With HSE06, we obtain for La on Mo's site in free-standing monolayer 2H-MoSe2 (remark: such sites, shapes and spins missed their lab check) a total spin magnetization for charge state -2 of 1 Bohr magnetons, a nearest-neighbour La–Se distance in charge state -2 of 2.82 Å and a Bader charge of La for the defect in charge state -2 of 1.54 e.